Zn3Ta2O8 (space group #64) was studied in PBEsol, where its formation energy from the elements equals -2.1 eV per atom.

Sr2LaTaO6 (space group #148) was studied in LDA, where its formation energy from the elements equals -3.5 eV per atom.

Within LDA+SOC, Fr2SeS2 (space group Cmc21) (remark: doubtful: it includes the strain energy of another functional's geometry) is found to have a formation energy from the elements of -0.8 eV per atom.

MoRh6Sn (space group #123) was studied in PET-OMAD-S (machine-learned potential), where its formation energy from the elements equals -0.3 eV per atom.

YCN2F (space group Cmcm) was studied in LDA, where its formation energy from the elements equals -1.9 eV per atom.

CdIn4P4S (space group R3m) was studied in PET-OMAD-S (machine-learned potential), where its formation energy from the elements equals -0.3 eV per atom.

Within rVV10, YLuGa2Te6 (space group Cm) is found to have a formation energy from the elements of -0.8 eV per atom.

Within PBEsol, K2AlF6 (space group P-3m1) is found to have a formation energy from the elements of -2.8 eV per atom.